compound; space group; case; functional; remark; result
gas-phase dissociative ionization e⁻ + HfI(NMe2)3 → Hf(NMe2)3⁺ + I + 2 e⁻; -; -; ωB97M-V//ωB97X-D3(BJ); not checked against measurements; thermodynamic threshold (T = 0 K) 9.48 eV
the reaction cyclo[C(CH2CH3)CH2CH2CH2CH2CH2]* → cyclo[C(CH2CH3)CH2CH2CH2CH2CH]* + H* on Mo(110); -; -; optB88-vdW//rev-vdW-DF2; not checked against measurements; reaction energy at infinite separation of the adsorbed species -0.71 eV
amorphous SiO2 with 4.1 Si-CH3 per nm²; -; "O atom (in O2; bonded to O, and to Si of the surface) of reacted O2 (turned into CH3O2 (with CH3 from the slab, on Si)), coverage 0.69 per nm²"; r²SCAN on r²SCAN+rVV10 geometries; "one small patch, and a learned potential made the glass; other products may be lower"; "ground-state QTAIM charge of O -0.84 e; Bader charge of O with the core hole (hole charge included) -0.46 e; Bader electrons gained by the adsorbate upon core-hole creation (overestimates the charge transfer) 0.37"
free-standing Hf0.5Zr0.5O2 slab (parent phase: tetragonal P42/nmc, orientation: (001), cation layers: 5); -; Miller indices referred to a 3.6 × 3.6 × 5.2 Å cell, alternating Hf and Zr planes, clean surface; r²SCAN+rVV10; not checked against measurements; "ECN of cation layer 1 from each surface, averaged over the two sides 4.7; ECN of cation layer 2 from each surface, averaged over the two sides 5.7; ECN of cation layer 3 from each surface, averaged over the two sides 6.0"
Cu; Fm-3m, No. 225; pair of substitutional zinc (replacing copper) and interstitial carbon atoms, 108-atom host supercell; r2SCAN meta-GGA; -; distance between the zinc and carbon atoms in the most energetically favorable arrangement found 4.02 Å
the reaction Al(iPr-amd)I* → AlI* + iPr-amd* on Al/Co-terminated CoAl(110); -; iPr-amd: N,N'-diisopropylacetamidinate; rev-vdW-DF2; "the program warned about an electronic state; the barrier may be far too high, as the path may not begin at the reactant's lowest pose"; "TS Al···N distance (bond cleavage) 2.58 Å; magnitude of the imaginary vibrational wavenumber at the saddle point, slab kept rigid 139 1/cm; Bader charge on the adsorbate in the transition state (net) 0.00 e; ZPE difference between transition state and initial state -0.05 eV"
the reaction SiBr3I* → SiBr2I* + Br* on Si-terminated C49-TiSi2(021) (axes a < c < b); -; -; harmonic transition-state theory on optB88-vdW//rev-vdW-DF2; "the same calculation in rev-vdW-DF2 missed its lab check on barriers; the surface itself rearranges; a bond is so stretched that an adsorbate may be little more than its pieces"; base-10 logarithm of the per-site reverse rate constant in s⁻¹ at 300 °C and unit coverages -1.2
bare W(110); -; "reaction HfCp(NMe2)3 → Hf(C5H5)(NMe2)2* + NMe2* (HfCp(NMe2)3 = (cyclopentadienyl)tris(dimethylamido)hafnium) at a full inhibitor layer of methanethiol (bound by MeSH → CH3S* + ½ H2; 8.1 per nm²), 1.48 nm² cell, gas at 10 Pa"; transition-state theory on rev-vdW-DF2//r²SCAN+rVV10; "not checked against measurements; a surface atom is drawn up, over an unknown barrier; from a constrained structure, not a true saddle; the final products' energy is unknown; with estimated vibrations"; "log10 of net reaction events per site per second at 150 °C, disregarding competing reactions -68.1; log10 of net reaction events per site per second at 250 °C, disregarding competing reactions -56.4; log10 of net reaction events per site per second at 350 °C, disregarding competing reactions -48.5"
β-Ga2O3; C2/m; Cu on Ga's site, charge -1, spin 1/2, on the Ga site with 6 O at a mean 2.00 Å, about C1 symmetry, nucleus: O with 3 Ga at 1.85 to 2.07 Å and 1 Cu at 1.99 Å, 1.99 Å from the atom with the most spin; HSE06 hybrid DFT; -; "¹⁷O isotropic hyperfine coupling constant -42.3 MHz; anisotropic part b of the ¹⁷O hyperfine interaction (A∥ = a_iso + 2b) -11.6 MHz; ¹⁷O nuclear quadrupole coupling e²Qq/h -2.57 MHz; nuclear quadrupole coupling asymmetry η 0.12; atomic spin population (Voronoi partitioning) 0.063 electrons; N_s↑ − N_s↓ in the atom's PAW sphere 0.005 electrons"
adsorbed layer of CHC on Si-terminated Mo3Si(110); -; surface cell area 1.35 nm²; r²SCAN+rVV10//rev-vdW-DF2; not checked against measurements; "ΔE_f per adsorbate at 0.7 nm^-2 vs. CH4(g) and H2(g), mean 3.18 eV; ΔE_f per adsorbate at 3.0 nm^-2 vs. CH4(g) and H2(g), mean 3.19 eV; ΔE_f per adsorbate at 4.4 nm^-2 vs. CH4(g) and H2(g), mean 3.18 eV; ΔE_f per adsorbate at 5.9 nm^-2 vs. CH4(g) and H2(g), mean 3.20 eV"
Al(N(CH3)2)3Br/Al3Ta(110) (Al-terminated); -; -; rev-vdW-DF2; -; "Bader charge on the adsorbate (net) -1.18 e; ΔΦ (after minus before adsorption) at one adsorbate per 1.86 nm² -0.13 eV; top harmonic vibrational frequency of the adsorbed species 3068 1/cm"
bridged organosilica glass (SiCOH) with 25% CH2 and 75% O bridges (simulated as Si32C16O48H32); -; reaction Si-C + H2 → Si-H + H-C of one molecule with one Si-C bond, attack at the Si of one SiO1C3 unit, 1.88 Å bond picked for low saddle-point energy, leaving C attached to 2 H and 2 Si at 107°, 108° and 117° to this bond; r²SCAN+rVV10; "this method missed its lab check on reaction energies; the glass is a bond-switching model"; "change in Gibbs free energy on reaction at 1 bar per gaseous species and 25 °C 0.89 eV; change in Gibbs free energy on reaction at 1 bar per gaseous species and 400 °C 1.37 eV; change in Gibbs free energy on reaction at 1 bar per gaseous species and 900 °C 2.02 eV"
gaseous Mo(CO)2(N2)⁻; -; doublet, anion of: dicarbonyl(dinitrogen)molybdenum; ωB97M-V//ωB97X-D3(BJ); -; electronic energy difference E(quartet) − E(doublet) 0.31 eV
the Sc adatom on Al/Sc-terminated C15 Al2Sc(110); -; ideal cut, lowest-energy termination; RPBE + transition-state theory with r²SCAN vibrations; "the same calculation in r2SCAN missed its lab check on pure metals' adatoms; its lowest form is Sc on Al's site plus Al adatom; a lower path may exist; no saddle was resolved above the path's highest minimum; the saddle point is unconfirmed; uses lower magnetic states in which it wasn't relaxed; this ideal face wouldn't be stable in equilibrium"; "log10 of the defect diffusion coefficient in cm²/s at 300 °C perpendicular to [-110] -19.5; log10(δD_s / cm³ s⁻¹) at 100 °C across [-110], stoichiometric crystal -43.9; log10(δD_s / cm³ s⁻¹) at 300 °C across [-110], stoichiometric crystal -31.5; log10(δD_s / cm³ s⁻¹) at 400 °C across [-110], stoichiometric crystal -28.1"
B-doped antipolar orthorhombic Pbca Hf0.5Zr0.5O2 with 12.5% B on the cation sites and 3.12% charge-compensating O vacancies on the O sites; -; fully relaxed, single Hf14Zr14B4O62 SQS; DFT (PBEsol); not checked against measurements; "pseudocubic lattice parameter, shortest axis 5.018 Å; intermediate pseudo-cubic cell parameter 5.085 Å; largest pseudocubic lattice parameter 5.199 Å"
gas-phase reaction SeMe(NHMe) → SeMe + NHMe; -; -; r²SCAN-D4//PBE0-D3(BJ); not checked against measurements; bond strength as the dissociation enthalpy at T = 298 K 201.2 kJ/mol
gas-phase dissociative electron attachment e⁻ + EtCHO → CH3CHCHO + H⁻; -; parent molecule: propanal; PBE0-D3(BJ)//ωB97X-D3(BJ); not checked against measurements; thermodynamic threshold (T = 0 K) 3.02 eV
gas-phase reaction BiH2(NHtBu) → BiH2(NH2) + Me2C=CH2; -; -; PBE0-D3(BJ); not checked against measurements; "heat of reaction at 298 K (ΔH, negative if exothermic) 69.7 kJ/mol; reaction entropy at 298 K and 1 bar 184 J/(mol K)"
GaN; P63mc; O on N's site at the inversion domain boundary of the type IDB* on (10-10), charge +1; r2SCAN meta-GGA; not checked against measurements; E_seg at the site nearest the fault plane, negative for binding -0.194 eV
(01-12) surface of InF3; -; reaction In(Me2amd)2* + F* → In vacancy + InF(Me2amd)2(g) (Me2amd = N,N'-dimethylacetamidinate) at a top In atom (originally bonded to 6 F), 1.17 nm² surface cell; HSE06-D3(BJ)//r²SCAN+rVV10; "not checked against measurements; a state may be metastable"; energy required for desorption of the etch product 3.84 eV
aqueous SiF2-O in the ring SiF2O(SiH2O); -; initial state, bond at the dash not yet attacked; B3LYP-D4/C-PCM; -; Si–O(leaving group) distance 1.643 Å
Hf in place of one Al atom 5.5 Å below the Al-terminated γ-TiAl(110) surface; -; indices of the four-atom cell; rev-vdW-DF2; this method missed its lab check on pure metals; E_sub (Hf replacing Al, solid Hf and Al as references) 1.37 eV
amorphous Al2O3 with 7.2×10¹⁴ OH/cm²; -; "reaction [C2H5O]* + MoCl5 → Cl* + [C2H5O]MoCl4 at a full inhibitor layer of ethanol (bound by EtOH + OH* → C2H5O* + H2O; 5.4 per nm²), 1.11 nm² surface unit cell, gas-phase pressure of 10 Pa"; transition-state theory on rev-vdW-DF2//r²SCAN+rVV10; "not checked against measurements; in the adsorbed product the ligand only bridges to the surface; one patch of a glass that a learned potential made; the slab has a lower form; with estimated vibrations"; "E_a for desorption of the gaseous product (Arrhenius, 400 °C) 1.10 eV; log10 k_des (k_des in s⁻¹) for the gaseous product at 400 °C 12.7"
gas-phase ion-pair formation e⁻ + GaCpMe → GaCp⁺ + CH3⁻ + e⁻; -; -; r²SCAN-D4//ωB97X-D3(BJ); not checked against measurements; thermodynamic threshold (T = 0 K) 8.62 eV
*MoNI3 + *H → *MoNI2 + *HI over Mo/N-terminated β-phase Mo2N(001); -; -; harmonic transition-state theory on r²SCAN+rVV10//rev-vdW-DF2; "the same calculation in rev-vdW-DF2 missed its lab check on barriers; the program warned about an electronic state; the barrier may be far too high, as the path may not begin at the reactant's lowest pose; no saddle, and the path may rise further"; "log10 of the forward reaction rate per site in s⁻¹ at unit coverages and 200 °C -21.4; log10 of the forward reaction rate per site in s⁻¹ at unit coverages and 300 °C -15.6; log10 of the forward reaction rate per site in s⁻¹ at unit coverages and 400 °C -11.6; base-10 logarithm of the per-site reverse rate constant in s⁻¹ at 300 °C and unit coverages 1.7"
SiBrI3(ads) → SiI3(ads) + Br(ads) on Si-terminated NbSi2(10-12); -; -; harmonic transition-state theory on rev-vdW-DF2; "this method missed its lab check on barriers; the path may rise further; it probably has a faster way to split; only an estimate, as no saddle converged; further bonds break past the saddle"; "log10 k_f(200 °C) in s⁻¹ 10.1; log10 k_f(300 °C) in s⁻¹ 10.4; log10 k_f(400 °C) in s⁻¹ 10.7; base-10 logarithm of the per-site reverse rate constant in s⁻¹ at 300 °C and unit coverages -3.0; log10 of the reaction probability per incident gas molecule at 300 °C -0.1"
adlayer of RuCp on Ru(10-11); -; surface cell area 1.59 nm²; r²SCAN+rVV10//rev-vdW-DF2; not checked against measurements; ΔE_f per adsorbate at 4.4 nm^-2 vs. Ru(s), CH4(g), H2(g), mean 5.51 eV
non-crystalline In–Ga–Zn oxide with [In]:[Ga]:[Zn] = 3:1:2; -; "In atom (with a share of the trapped electrons; neighbours O at 2.14, 2.15, 2.19, 2.25 and 2.41 Å; nearest metal In at 2.85 Å; 1.7 Å from the defect) at an O vacancy (charge 0; the missing O was bonded to 2 In, 1 Ga and 1 Zn; nearest metals In at 1.5 Å, In at 1.7 Å, Ga at 2.3 Å, Zn at 2.9 Å and Ga at 3.4 Å)"; HSE06 on r²SCAN geometries; "such values missed their lab check, which had only other elements; a learned potential made the glass; includes a lasting rearrangement of the glass"; "¹¹⁵In nuclear quadrupole coupling constant (C_Q) -128 MHz; asymmetry parameter of the nuclear quadrupole interaction 0.71"
bare MgO(100); -; one impact of a neutral 35 eV Ar atom, incident along the normal, on a line that passes 1.09 Å from O at the top and 1.11 Å from Mg at the top, slab at 0 K, depths below the host's highest atom, negative above it; r²SCAN molecular dynamics; "the total energy wasn't well conserved; one trajectory, not a mean"; "kinetic energy of the target slab 0.7 fs into the simulation 0.00 eV; kinetic energy of the target slab 5.5 fs into the simulation 0.00 eV; kinetic energy of the target slab 10.4 fs into the simulation 0.00 eV; kinetic energy of the target slab 15.2 fs into the simulation 0.02 eV; kinetic energy of the target slab 20.3 fs into the simulation 0.58 eV; kinetic energy of the target slab 24.6 fs into the simulation 4.95 eV"
pair of neutral O and Ga atoms in vacuum; -; lowest electronic state found, unrestricted calculation; scalar-relativistic r²SCAN; -; ⟨S**2⟩ at r = 1.5 Å 0.76
hydroxylated monoclinic HfO2(-111), with 2.3 terminal OH and 2.3 bridging OH per nm²; -; reaction O-H* + SiH3(NSi2H6) → O-SiH3* + disilazane (first ligand exchange), 1.31 nm² cell; HSE06-D3(BJ)//r²SCAN+rVV10; not checked against measurements; E_rxn at the most stable site found (separated products vs. separated reactants) -0.94 eV
unsaturated bond on a Si atom bonded to three N atoms, close to the interface of Si3N4 on the polar faces of Al0.25Ga0.75N; -; 5.1 Å into the amorphous Si3N4 from interface 2, the N face, (000-1), of Al0.25Ga0.75N against Si3N4, total charge +1, reaction: Si-H + H on an anion → bare Si + H2; r2SCAN meta-GGA; "one path at one site in one model; the H2 is bound to the site; not checked against measurements"; activation energy for the reverse reaction, E_a,r 0.59 eV